- clean hexagonal La2O3(0001), surface O atom (bonded to 4 La; 0.7 Å below the adsorbate-free surface's top heavy atom) beside reacted SiHMe3 (split into C3H9Si (on O) and H (on La)), coverage 0.83 per nm²: PBEsol ΔSCF on r2SCAN+rVV10 geometries (remark: its lab check passed, but had no case like this; other products may be lower; a little less sure, as it converged slowly) BE(O 1s) relative to E_vac of the surface prior to adsorption (single-line experimental calibration) 533.40 eV
- aminated m-HfO2(001) surface with bridging NH2 and bridging OH coverages of 3.8 and 3.8 nm⁻², respectively, O atom (in C6O6W; bonded to C, and to 2 Hf of the surface) of reacted W(CO)6 (turned into C6H2NO6W (with NH2 from the slab, on Hf)), coverage 0.95 per nm²: HSE06 ΔSCF on r2SCAN+rVV10 geometries (remark: its lab check passed, but had no case like this; the surface is metastable, as it has a lower form; other products may be lower) BE(O 1s) relative to E_vac of the surface prior to adsorption (single-line experimental calibration) 536.32 eV, O 1s BE shift from the substrate signal 1.63 eV
- hydroxylated (-111) surface of monoclinic ZrO2 with 4.5 bridging OH groups per nm², surface O atom (bonded to H and Zr, and to Hf of the adsorbate; 0.9 Å above the adsorbate-free surface's top heavy atom) beside intact adsorbed HfI4, coverage 0.75 per nm²: PBEsol ΔSCF on r2SCAN+rVV10 geometries (remark: its lab check passed, but had no case like this; a bond of the surface opens) BE(O 1s) relative to E_vac of the surface prior to adsorption (single-line experimental calibration) 536.42 eV, O 1s BE shift from the substrate signal 1.59 eV
- hydroxylated anatase TiO2(001), with 4.7 terminal OH per nm², O atom (bonded to H and P; donating an H bond to O; O-P 1.57 Å) of intact adsorbed BuPO3H2, coverage 0.78 per nm²: r2SCAN ΔSCF on r2SCAN+rVV10 geometries (remark: its lab check passed, but had no case like this; the real surface's full reconstruction is left out) BE(O 1s) relative to E_vac of the surface prior to adsorption (single-line experimental calibration) 538.51 eV, O 1s BE shift from the substrate signal 2.86 eV, initial-state part of BE(O 1s) − BE(substrate O 1s) 0.74 eV, O 1s final-state shift vs. the substrate line 2.12 eV
- hydroxylated bixbyite Y2O3(111) surface with 3.1 bridging OH groups per nm², surface O atom (bonded to H and 2 Y; donating an H bond to O; 0.1 Å above the adsorbate-free surface's top heavy atom) beside reacted acetylacetone (enol) (split into C5H7O2 (on Y) and H (on O)), coverage 0.52 per nm²: r2SCAN ΔSCF on r2SCAN+rVV10 geometries (remark: its lab check passed, but had no case like this; other products may be lower) BE(O 1s) relative to E_vac of the surface prior to adsorption (single-line experimental calibration) 534.44 eV, O 1s BE shift from the substrate signal 1.55 eV, initial-state part of BE(O 1s) − BE(substrate O 1s) 0.44 eV, O 1s final-state shift vs. the substrate line 1.11 eV
- W(110)–amorphous Al2O3–W(110) junction with O added at an areal density of 6.2 nm⁻², added O atom (bonded to 1 Al at 1.82 Å and 3 W at 2.02 to 2.36 Å; 1.3 Å outside the electrode's outer plane) at interstitial O (1.3 Å outside the electrode's outer plane) in a stack: LAK ΔSCF on r2SCAN geometries (remark: atoms' shifts narrowly missed their lab check; one small model of the interface; the stack has a lower, rebuilt form; the oxide's binding energies are probably too high) O 1s CEBE (zero at EF, scale calibrated to one measured line) 531.20 eV
- chlorine-terminated silicon (111) with one chlorine atom on each outermost silicon atom, O atom (in O2Ru; bonded to Ru) of reacted RuO4 (split into ClO2Ru (with Cl from the slab, on Si) and 2 × O (on Si)), coverage 0.87 per nm²: PBEsol ΔSCF on r2SCAN+rVV10 geometries (remark: its lab check passed, but had no case like this; other products may be lower; less sure, as electrons probably drifted into a level that the hole pulls down) BE(O 1s) relative to E_vac of the surface prior to adsorption (single-line experimental calibration) 537.10 eV
- hydroxylated wurtzite ZnO(0001), with 5.6 bridging OH per nm², surface O atom (bonded to 3 Zn, and to In of the adsorbate; level with the adsorbate-free surface's top heavy atom; one of 2 alike) beside the adsorbed product of the step O-H* + O-InMe2* → (O)2InMe* + CH4 (earlier: InMe3 binds at O-H and loses Me as CH4), coverage 0.92 per nm²: r2SCAN ΔSCF on r2SCAN+rVV10 geometries (remark: its lab check passed, but had no case like this; the slab has an unscreened polarization field; the slab's own field lowers the top's lines by roughly 0.2 eV against the substrate's; the product may have lower forms) BE(O 1s) relative to E_vac of the surface prior to adsorption (single-line experimental calibration) 532.28 eV, O 1s BE shift from the substrate signal -1.00 eV, initial-state part of BE(O 1s) − BE(substrate O 1s) -0.86 eV
- clean (1-102)-oriented α-Al2O3 surface, O atom (bonded to H and C, and to Al of the surface; donating an H bond to O) of intact adsorbed EtOH, coverage 0.82 per nm²: HSE06 ΔSCF on r2SCAN+rVV10 geometries BE(O 1s) relative to E_vac of the surface prior to adsorption (single-line experimental calibration) 538.61 eV, O 1s BE shift from the substrate signal 2.70 eV
- (10-10)-oriented GaN whose outermost Ga atoms each carry one NH2 and whose outermost N atoms each carry one H, O atom (bonded to Mo; accepting an H bond from N; one of 2 alike) of intact adsorbed MoO2Cl2, coverage 1.01 per nm²: HSE06 ΔSCF on r2SCAN+rVV10 geometries (remark: its lab check passed, but had no case like this; less sure, as electrons probably drifted into a level that the hole pulls down) BE(O 1s) relative to E_vac of the surface prior to adsorption (single-line experimental calibration) 534.81 eV
- OH-terminated amorphous SiO2 (4.1 OH nm⁻²), surface O atom (bonded to Si, and to P of the adsorbate; 0.6 Å below the adsorbate-free surface's top heavy atom; one of 2 alike) beside the adsorbed product of the step O-H* + O-POCl2* → (O)2POCl* + HCl (earlier: POCl3 binds at O-H and loses Cl as HCl), coverage 0.69 per nm²: PBEsol ΔSCF on r2SCAN+rVV10 geometries (remark: its lab check passed, but had no case like this; one small patch, and a learned potential made the glass; the surface is metastable, as it has a lower form; the product may have lower forms) BE(O 1s) relative to E_vac of the surface prior to adsorption (single-line experimental calibration) 539.27 eV, O 1s BE shift from the substrate signal 1.11 eV
- clean W(110), O atom (bonded to C, and to 2 W of the surface) of intact adsorbed RuCpEt(CO)2, coverage 0.88 per nm²: PBEsol ΔSCF on r2SCAN+rVV10 geometries (remark: its lab check passed, but had no case like this) binding energy of the O 1s photoemission line (zero at the Fermi level, calibrated using one measured line) 531.70 eV
- O-precovered Ru(0001) (0.25 ML, hcp sites, 2×2), surface O atom (bonded to Ru, and to Si of the adsorbate; 0.9 Å above the adsorbate-free surface's top heavy atom) beside intact adsorbed SiH2, coverage 0.99 per nm²: RPBE ΔSCF on r2SCAN+rVV10 geometries (remark: its lab check passed, but had no case like this; a bond of the surface opens) binding energy of the O 1s photoemission line (zero at the Fermi level, calibrated using one measured line) 529.07 eV
- bare θ-TaN(0001), ending in Ta, O atom (in C6MoO6; bonded to C; one of 2 alike) of reacted Mo(CO)6 (split into C5MoO5 (on Ta) and CO (on Ta)), coverage 1.12 per nm²: RPBE ΔSCF on r2SCAN+rVV10 geometries (remark: its lab check passed, but had no case like this; the surface is metastable, as it has a lower form; other products may be lower; a charge-transfer final state, so the main line may lie higher) binding energy of the O 1s photoemission line (zero at the Fermi level, calibrated using one measured line) 532.59 eV
- bixbyite In2O3(111) fluorinated to 3.4 bridge-bonded F atoms nm⁻², surface O atom (bonded to Mo of the adsorbate; 3.0 Å above the adsorbate-free surface's top heavy atom) beside reacted MoF6 (split into F5MoO (with O from the slab, on In) and F (on In)), coverage 0.56 per nm²: HSE06 ΔSCF on r2SCAN+rVV10 geometries (remark: its lab check passed, but had no case like this; other products may be lower; less sure, as electrons probably drifted into a level that the hole pulls down) BE(O 1s) relative to E_vac of the surface prior to adsorption (single-line experimental calibration) 538.03 eV, O 1s BE shift from the substrate signal 2.67 eV
- clean rutile SnO2(110) surface, surface O atom (bonded to H and 2 Sn; level with the adsorbate-free surface's top heavy atom) beside reacted HCOOH (split into CHO2 (on Sn) and H (on O)), coverage 0.78 per nm²: r2SCAN ΔSCF on r2SCAN+rVV10 geometries (remark: its lab check passed, but had no case like this; other products may be lower) BE(O 1s) relative to E_vac of the surface prior to adsorption (single-line experimental calibration) 538.74 eV, O 1s BE shift from the substrate signal 1.80 eV, initial-state part of BE(O 1s) − BE(substrate O 1s) 0.72 eV, O 1s final-state shift vs. the substrate line 1.08 eV